First-principles data

ωB97M-V//ωB97X-D3(BJ) predicts that the gas-phase dissociative ionization e⁻ + InMe2(SiH3) → InMe(SiH3)⁺ + CH3 + 2 e⁻ (remark: not checked against measurements) has a thermochemical threshold Eth(0 K) of 8.58 eV.
CCSD(T)//ωB97X-D3(BJ) predicts that the Rh(NH3)⁺ + CO + 2e⁻ channel in electron ionization of gas-phase Rh(CO)(NH3) (remark: not checked against measurements; a large triples correction) has a thermochemical threshold Eth(0 K) of 8.79 eV.
CCSD(T)//ωB97X-D3(BJ) predicts that dissociative electron attachment to gas-phase SiFI2 yielding I⁻ and SiFI (remark: not checked against measurements) has a thermochemical threshold Eth(0 K) of -1.63 eV.
r2SCAN-D4//ωB97X-D3(BJ) predicts that the gas-phase dissociative ionization e⁻ + 1,3-C4H6 → CH2CHCCH2 + H⁺ + 2 e⁻ (parent molecule: 1,3-butadiene) has a thermochemical threshold Eth(0 K) of 17.54 eV.
CCSD(T)//ωB97X-D3(BJ) predicts that dissociative electron attachment to gas-phase CHClBr yielding H⁻ and CClBr (remark: not checked against measurements) has a thermochemical threshold Eth(0 K) of 2.91 eV.
r2SCAN-D4//ωB97X-D3(BJ) predicts that the gas-phase dissociative electron attachment e⁻ + MoOF → MoF⁻ + O (remark: not checked against measurements; a ground state's spin is unsure) has a thermochemical threshold Eth(0 K) of 5.90 eV.
CCSD(T)//ωB97X-D3(BJ) predicts that the gas-phase ion-pair formation e⁻ + RuO2F2 → RuOF2⁺ + O⁻ + e⁻ (remark: not checked against measurements; some of this molecule's thresholds have a large triples correction; a ground state's spin is unsure) has a thermochemical threshold Eth(0 K) of 13.09 eV.
ωB97M-V//ωB97X-D3(BJ) gives the gas-phase ion-pair formation e⁻ + SiEt2 → SiEt⁺ + C2H5⁻ + e⁻ (remark: not checked against measurements) a thermochemical threshold Eth(0 K) of 9.85 eV.
r2SCAN-D4//ωB97X-D3(BJ) gives the gas-phase electron-impact dissociative ionization SiH3(NC4H8) + e⁻ → NC4H8⁺ (rearranged) + SiH3 + 2e⁻ (ligand: pyrrolidino) (remark: not checked against measurements) a thermochemical threshold Eth(0 K) of 8.79 eV.
CCSD(T)//ωB97X-D3(BJ) predicts that the gas-phase dissociative ionization e⁻ + GeH3(OMe) → GeH2(OMe)⁺ + H + 2 e⁻ (remark: not checked against measurements) has a thermochemical threshold Eth(0 K) of 10.79 eV.
r2SCAN-D4//ωB97X-D3(BJ) predicts that the gas-phase dissociative ionization e⁻ + SiOF(OH) → SiF(OH)⁺ + O + 2 e⁻ (remark: not checked against measurements) has a thermochemical threshold Eth(0 K) of 15.22 eV.
CCSD(T)//ωB97X-D3(BJ) predicts that the electron-induced loss of a singly charged fluorine cation from gas-phase GaF2Br leaving neutral GaFBr and 2 free electrons (remark: not checked against measurements) has a thermochemical threshold Eth(0 K) of 22.57 eV.
CCSD(T)//ωB97X-D3(BJ) predicts that the gas-phase dissociative electron attachment e⁻ + MoSF → MoS⁻ + F (remark: not checked against measurements; some of this molecule's thresholds have a large triples correction) has a thermochemical threshold Eth(0 K) of 4.19 eV.
PBE0-D3(BJ)//ωB97X-D3(BJ) gives the gas-phase dissociative electron attachment e⁻ + TaF5(NMe3) → TaF5⁻ + NMe3 (remark: not checked against measurements) a thermochemical threshold Eth(0 K) of 0.23 eV.
CCSD(T)//ωB97X-D3(BJ) gives the gas-phase dissociative ionization e⁻ + ReMe4 → ReMe3 + CH3⁺ + 2 e⁻ (remark: not checked against measurements) a thermochemical threshold Eth(0 K) of 12.46 eV.
ωB97M-V//ωB97X-D3(BJ) gives the gas-phase dissociative ionization e⁻ + RhCp(thf) → RhCp + THF⁺ + 2 e⁻ (thf: tetrahydrofuran) (remark: not checked against measurements) a thermochemical threshold Eth(0 K) of 9.98 eV.
B2GP-PLYP-D3(BJ)//ωB97X-D3(BJ) gives the gas-phase ion-pair formation e⁻ + HfHCl2 → HfHCl⁺ + Cl⁻ + e⁻ (remark: not checked against measurements) a thermochemical threshold Eth(0 K) of 9.06 eV.
r2SCAN-D4//ωB97X-D3(BJ) predicts that the gas-phase dissociative electron attachment e⁻ + AlH2(hmds) → AlH(hmds) + H⁻ (hmds: bis(trimethylsilyl)amido) (remark: not checked against measurements) has a thermochemical threshold Eth(0 K) of 2.73 eV.
r2SCAN-D4//ωB97X-D3(BJ) predicts that the gas-phase dissociative electron attachment e⁻ + SiI(OMe) → Si(OMe)⁻ + I (remark: not checked against measurements) has a thermochemical threshold Eth(0 K) of 2.53 eV.
r2SCAN-D4//ωB97X-D3(BJ) gives the gas-phase ion-pair formation e⁻ + FCN → CF⁻ + N⁺ + e⁻ (parent molecule: cyanogen fluoride) (remark: not checked against measurements) a thermochemical threshold Eth(0 K) of 21.23 eV.
PBE0-D3(BJ)//ωB97X-D3(BJ) predicts that the gas-phase dissociative electron attachment e⁻ + tBu-dad → (CH3)3CNCH⁻ + (CH3)3CNCH (parent molecule: 1,4-di-tert-butyl-1,4-diazabutadiene) (remark: not checked against measurements) has a thermochemical threshold Eth(0 K) of 3.36 eV.
PBE0-D3(BJ)//ωB97X-D3(BJ) gives the production of PF3⁻ plus Pt(PF3)2 by dissociative attachment of a free electron to vapor-phase Pt(PF3)3 (remark: not checked against measurements) a thermochemical threshold Eth(0 K) of 1.66 eV.
B2GP-PLYP-D3(BJ)//ωB97X-D3(BJ) gives the gas-phase ion-pair formation e⁻ + CuBr2 → CuBr⁺ + Br⁻ + e⁻ (remark: not checked against measurements; the double hybrid and the other functionals disagree) a thermochemical threshold Eth(0 K) of 7.62 eV.
PBE0-D3(BJ)//ωB97X-D3(BJ) gives the gas-phase ion-pair formation e⁻ + InF3(py) → InF3⁻ + pyridine⁺ + e⁻ (py: pyridine) (remark: not checked against measurements) a thermochemical threshold Eth(0 K) of 8.02 eV.
r2SCAN-D4//ωB97X-D3(BJ) predicts that the gas-phase dissociative ionization e⁻ + AlH3(NEtMe2) → AlH2(NEtMe2)⁺ + H + 2 e⁻ (remark: not checked against measurements) has a thermochemical threshold Eth(0 K) of 8.76 eV.
r2SCAN-D4//ωB97X-D3(BJ) predicts that the gas-phase dissociative electron attachment e⁻ + GeMeCl → GeMe⁻ + Cl (remark: not checked against measurements) has a thermochemical threshold Eth(0 K) of 3.23 eV.
ωB97M-V//ωB97X-D3(BJ) gives the gas-phase ion-pair formation e⁻ + TaCpCl4 → TaCpCl3⁺ + Cl⁻ + e⁻ (remark: not checked against measurements) a thermochemical threshold Eth(0 K) of 6.11 eV.
r2SCAN-D4//ωB97X-D3(BJ) gives the gas-phase dissociative ionization e⁻ + AlF → Al + F⁺ + 2 e⁻ (remark: not checked against measurements) a thermochemical threshold Eth(0 K) of 24.35 eV.
ωB97M-V//ωB97X-D3(BJ) predicts that the electron-induced loss of a singly charged oxygen cation from gas-phase WOI2 leaving neutral WI2 and 2 free electrons (remark: not checked against measurements) has a thermochemical threshold Eth(0 K) of 21.33 eV.
B2GP-PLYP-D3(BJ)//ωB97X-D3(BJ) gives the gas-phase dissociative ionization e⁻ + Hf(NMe2)(OH)3 → Hf(NMe2)(OH)2⁺ + OH + 2 e⁻ (remark: not checked against measurements) a thermochemical threshold Eth(0 K) of 11.58 eV.
B2GP-PLYP-D3(BJ)//ωB97X-D3(BJ) predicts that the gas-phase ion-pair formation e⁻ + n-C3F7 → CF3CF2CF⁺ (rearranged) + F⁻ + e⁻ (parent molecule: heptafluoropropyl radical) (remark: not checked against measurements) has a thermochemical threshold Eth(0 K) of 10.52 eV.
CCSD(T)//ωB97X-D3(BJ) predicts that the reaction CH2ClI(g) + e⁻ → CH2I⁻(g) + Cl(g) (remark: not checked against measurements) has a thermochemical threshold Eth(0 K) of 2.19 eV.